First-principles data

| formula | space group | system | functional | lowest Γ-point phonon frequency excluding acoustic modes (imaginary reported as negative) [1/cm] |
|---|---|---|---|---|
| InGa2As3 | I-4m2 | +0.8% biaxial strain in the (001) plane | PBEsol | 55.45 |
| rhombohedral GeTe | - | - | PBEsol | 69.24 |
| K3Cl2Br | I4/mmm | +1% uniaxial strain along [110] | PBEsol | 39.27 |
| SnO | - | sheet | SevenNet-0 (machine-learned potential) | 96.79 |
| PdCuAuSn | Pmm2 | - | PET-OMat-S (machine-learned potential) | 52.57 |
| B2NP | R3m | -1% biaxial strain in the (0001) plane | LDA | 294.2 |
| RuPdNi2Ge4 | Pm | - | MACE-MPA-0 (machine-learned potential) | 87.35 |
| SiGe | P3m1 | +3.6% biaxial strain in the (0001) plane | PET-OMAD-S (machine-learned potential) | 63.99 |
| NbRuCoNi | Pmmm | - | PET-OMat-S (machine-learned potential) | 161.8 |
| Sb2Te3 | R-3m | +0.75% uniaxial strain along [11-20] | PBE+D3(BJ) | 52.07 |
| 1T-NiTe2 | P-3m1 | -1% biaxial strain in the (0001) plane | LDA | 90.28 |
| K3Mo2OBr10 | I4/mmm | - | MACE-MPA-0 (machine-learned potential) | -324.7 |